Simulation summary

- monoclinic hafnium oxide (P2_1/c, No. 14), N on the O site, O site with Hf coordination number 3 and average bond distance 2.08 Å, supercell moment 1 μB for charge +2, 0 μB for charge +1, metastable atomic arrangement for charge +1: r2SCAN + one-dimensional multiphonon theory with HSE06 coupling (remark: it has rearranged away from the named sites; one charge is never the lowest (negative U); the host also self-traps holes; from an extrapolated curve; other routes probably dominate; depends on where the coupling is taken; such values missed their lab check badly, and real capture can be far faster) direct multiphonon capture cross-section at 300 K (hole capture at charge +1) 6.9e-19 cm²
- amorphous Si3N4 film surface with NH2 and NH site densities of 4.3 and 4.3 nm⁻², respectively, reaction MoF6 → MoF5* + F* at a full inhibitor layer of acetic acid (bound by AcOH + NH2* → C2H3O2* + NH3; 4.3 per nm²), surface cell area 1.16 nm², p = 10 Pa: transition-state theory on HSE06-D3(BJ)//r2SCAN+rVV10 (remark: not checked against measurements; from a constrained structure, not a true saddle; its edge-sharing tetrahedra may be unusually reactive; one patch of a glass that a learned potential made; the slab has a lower form; with estimated vibrations) log10 of the reverse rate constant in s⁻¹ (400 °C) 5.7
- one adsorbed H atom on an Rh(111) substrate: PBEsol distance to the nearest Rh atom (at the easiest hop's saddle) 1.75 Å, height above the clean surface's outermost atom (at the easiest hop's saddle) 1.13 Å, Bader charge (at the easiest hop's saddle) -0.11 e, magnitude of its Hirshfeld spin moment (at the easiest hop's saddle) 0.00 μB
- layer of atomic H on the Ru(0001) surface, 15.7 × 10¹⁴ H atoms/cm²: BEEF-vdW on rescaled rev-vdW-DF2 geometries (remark: the same calculation in rev-vdW-DF2 missed its lab check on pure metals) mean adsorption energy per H atom (H taken from gaseous ½ H2, negative if exothermic) -0.36 eV
- amorphous InGaZnO4 of low density (5.53 g/cm³), In atom (with a share of the trapped electrons; neighbours O at 2.09, 2.23, 2.31 and 2.42 Å; nearest metal Zn at 2.79 Å; 1.69 Å from the defect) at an O vacancy holding one H (charge -1; as H on metal; the missing O was bonded to 2 In and 1 Zn; nearest metals Zn at 1.7 Å, In at 1.7 Å, In at 2.3 Å, Zn at 3.2 Å and In at 3.3 Å): r²SCAN (remark: such values missed their lab check, which had only other elements; a learned potential made the glass; metals trap two of the electrons, and in HSE06 such forms are almost never as stable as charge +1) quadrupole coupling C_Q of ¹¹⁵In -235 MHz, field-gradient asymmetry η 0.58
- amorphous SiO2 surface of 4.1 OH/nm² carrying the O-MoO2Br* product of the MoO2Br2 step O-H* + MoO2Br2 → O-MoO2Br* + HBr, reaction MoO2Br* + H2 → MoHOBr(OH)*, surface cell area 1.45 nm², p = 10 Pa: transition-state theory on r2SCAN+rVV10 (remark: not checked against measurements; a lower path may exist; one patch of a glass that a learned potential made; the product can fall back, so it assumes a further step that takes 1 s; the slab has a lower form; with estimated vibrations) log10 of the net rate per site in s⁻¹, ignoring competing reactions (150 °C) -13.4, log10 of the net rate per site in s⁻¹, ignoring competing reactions (250 °C) -11.9, log10 of the net rate per site in s⁻¹, ignoring competing reactions (350 °C) -11.8, log10 of the net rate per site in s⁻¹, ignoring competing reactions (450 °C) -11.8
- the reaction CCCCC* → CCC* + C2* on Si-terminated IrSi(011) (axes b < a < c): harmonic transition-state theory on r2SCAN+rVV10//rev-vdW-DF2 (remark: the same calculation in rev-vdW-DF2 missed its lab check on barriers) log10 of the forward rate constant in s⁻¹ (200 °C) -3.4, log10 of the forward rate constant in s⁻¹ (300 °C) -0.7, log10 of the forward rate constant in s⁻¹ (400 °C) 1.3, log10 of the backward rate constant in s⁻¹ (300 °C, per site at unit coverages) 4.4
- a free-standing (011) film of 8 cation layers cut from polar orthorhombic (Pca21) ZrO2, polar axis c, in-plane lattice relaxed, with areas as cut, with 1 × (OH⁻ added on the positive face and H⁺ added on the negative face) per 38 Å² cell: r2SCAN+rVV10 (remark: not checked against measurements) mean cation Bader charge in cation layer 7 (counted from the polarization's positive face) 2.69 e, mean cation Bader charge in cation layer 8 (counted from the polarization's positive face) 2.62 e